First-principles data

compound; space group; theory; result
LaY2Co9; R-3m; r2SCAN; "nearest neighbours (Co–Co) 2.35 Å; nearest neighbours (Y–Co) 2.94 Å; nearest neighbours (La–Co) 2.98 Å"
Li2MnBr6; P-31m; r2SCAN+U+rVV10 shifted to the HSE06 gap; "refractive index at long wavelengths 2.45; electronic permittivity 5.98; refractive index at 589 nm 2.32; birefringence at long wavelengths 0.167; birefringence at 589 nm 0.209; onset of direct absorption at 1 per μm 1.36 eV"